Calculated properties

| compound | space group | case | method | remark | result |
|---|---|---|---|---|---|
| In/F co-substituted rutile TiO2 (1 Ti-site In and 1 O-site F per 8 f.u.) | - | lowest arrangement found, stress-free, space group Cm, the ideal rutile cell's axes a ≤ b | PBEsol | not checked against measurements | cell parameter a 4.648 angstrom; unit-cell dimension b 4.648 angstrom; lattice constant c 2.993 angstrom; V/Z 32.32 Å3; largest cell-angle deviation Δθ_max from 90° 1.6 deg |
| otherwise H-covered Si(001)-2×1 | - | band of the symmetric Si-H stretch of SiH3 bonded to Ge (one mode per cell) at the reacting site after the step SiH3Cl(g) → SiH3* + Cl* (at neighbouring atoms of two dimers in one row (bare Ge and bare Ge)), 2.4 nm² cell | r2SCAN+rVV10 | the product may have lower forms | average interatomic distance in the bonds that stretch 1.484 angstrom; Cartesian force constant of the bonded pair projected onto the bond axis 16.7 eV/Å² |
| the gas-phase reaction SnMe3(OMe) → SnMe3 + OMe | - | - | a collision-limit estimate on ωB97M-V//PBE0-D3(BJ) | not checked against measurements | log₁₀ of the upper-bound high-pressure-limit rate coefficient in s⁻¹ at 200 °C -18.9; log₁₀ of the upper-bound high-pressure-limit rate coefficient in s⁻¹ at 300 °C -12.4; log₁₀ of the upper-bound high-pressure-limit rate coefficient in s⁻¹ at 400 °C -7.8 |
| CoCp(CO)2 adsorbed on bare C54-TiSi2(001) | - | coverage 0.64 per nm², reacted: split into CoC5H5 (on Si and Ti), CO (on Ti) and CO (on Si and Ti), 2 Co-C bonds opened | optB88-vdW | not checked against measurements; the thin slab distorts; the surface is metastable, as it has a lower form; other products may be lower | E_ads for reactive adsorption from the gas phase (negative if exothermic) -3.61 eV |
| oxygen vacancy in amorphous Ga–Zn–O (Ga:Zn = 1:2) | - | 156-atom sample no. 2 | HISS + transition-state theory with r2SCAN prefactors | a learned potential made the glass; not checked against measurements; corrected for the glass's own relaxation | log10(D [cm²/s]) (q = +2, T = 100 °C) -28.6; log10(D [cm²/s]) (q = +2, T = 200 °C) -23.2; log10(D [cm²/s]) (q = +2, T = 300 °C) -19.7; log10(D [cm²/s]) (q = +2, T = 400 °C) -17.2 |
| Cd | P63/mmc | coherent twin boundary on (10-11), after sliding sideways from the ideal structure | r2SCAN | the crystal is soft or unstable, so it depends on the cell's height; rough | expansion normal to the fault plane 0.09 angstrom |
| precursor complex in the gas-phase ligand metathesis of MoOF4 with Al(CH3)2Cl giving MoOClF3 and Al(CH3)2F | - | singlet | ωB97X-V | - | d(Mo–F) for the bond broken by the reaction 2.01 angstrom; Mayer bond order (MBO) of the Mo–F bond cleaved during the reaction 0.44; d(Al–Cl) for the bond broken by the reaction 2.12 angstrom; Mayer bond order (MBO) of the Al–Cl bond cleaved during the reaction 1.15; Mo-Cl internuclear distance for the bond formed in going from reactants to products 4.39 angstrom; Mayer bond index of the Mo-Cl bond that the reaction creates 0.00 |
| dissociation of SiHN(C(CH3)(NCH3))(CH3)* into Me-amd* and SiH* on the Ni-terminated δ-Ni2Si(100) surface (axes b < a < c) | - | Me-amd: N,N'-dimethylacetamidinate | r2SCAN+rVV10//rev-vdW-DF2 | the same calculation in rev-vdW-DF2 missed its lab check | intrinsic activation energy of the surface step, from the adsorbed reactant 0.86 eV |
| L12 VIr3 | - | r2SCAN structure | r2SCAN + spin-orbit coupling + Boltzmann transport with a constant mean free path | the same calculation in r2SCAN missed its lab check | ordinary R_H at 295 K (low-field limit, negative if electron-like) 0.230 ×10⁻¹⁰ m³/C |
| gas-phase reaction SiBr4 + HF → SiFBr3 + HBr | - | - | PBE0-D3(BJ) | not checked against measurements; the barrier from the reactants' complex may be much higher | enthalpy of activation, ΔH‡, at T = 298 K for a single step, with separated reactants as the zero of enthalpy 120.4 kJ mol⁻¹; entropy of activation at 298 K and 1 bar (elementary step, from separated reactants) -122 J/(mol K) |
| Ru adatom on free-standing 1L 1H-MoTe2 with one top-face Te atom exchanged for O | - | - | RPBE on r2SCAN+rVV10 geometries | not checked against measurements; a trap on the path costs more to leave; from below, a trap on the path costs more to leave; assumes that the spin changes freely | energy barrier for penetration through the sheet from above, measured from the landing site 1.43 eV; penetration barrier from below, relative to the landing site 0.36 eV |
| Br⁻ + PF dissociation channel of isolated PFBr⁻ | - | - | ωB97M-V//ωB97X-D3(BJ) | not checked against measurements | 0 K dissociation energy 0.99 eV |
| Ca-doped antipolar orthorhombic Pbca Hf0.5Zr0.5O2 with 9.38% Ca on the cation sites and 4.69% charge-compensating O vacancies on the O sites | - | stress-free, one quasi-random Zr15Hf14Ca3O61 cell | PBEsol | not checked against measurements | shortest lattice parameter of the pseudocubic cell 5.063 angstrom; pseudocubic lattice parameter b_pc, with a_pc ≤ b_pc ≤ c_pc 5.121 angstrom; length of the longest pseudocubic cell edge 5.191 angstrom |
| reaction Ru(dmbd)(CO)2* → Ru(CO)2* + dmbd* on Ru(10-15) | - | dmbd: 2,3-dimethylbutadiene | rev-vdW-DF2 | this method puts whole depositions too far uphill; a bond is so stretched that an adsorbate may be little more than its pieces | reaction energy E_rxn, non-interacting separate adsorbates -0.16 eV |
| oxygen vacancy (V_O) in a-InGaZnO4 | - | 168-atom sample no. 2 | HSE06 (relaxed in HSE06) + transition-state theory with r2SCAN prefactors | a learned potential made the glass; not checked against measurements | Arrhenius E_a of defect diffusivity D, charge +2, 100–400 °C 1.19 eV; Arrhenius pre-exponential of the diffusivity as log10(D_0 in cm²/s), q = +2, T = 100–400 °C -1.9 |
| Nb2Be17 | R-3m | r2SCAN structure | LAK | - | a-axis ρ₀λ figure of merit in the constant-mean-free-path approximation 15.8 ×10⁻¹⁶ Ω m²; resistivity–mean free path product for transport along c, constant-λ approximation 14.1 ×10⁻¹⁶ Ω m²; constant-mean-free-path ρλ (harmonic mean over the three principal axes) 15.2 ×10⁻¹⁶ Ω m² |